Calculated properties

At the r2SCAN level, a double perovskite Ba₂MgUO₆(110) slab (top layer half a plane of O, then Ba₂MgUO₂, from the bulk band edges) shows an ionization potential (IP) of 6.25 eV.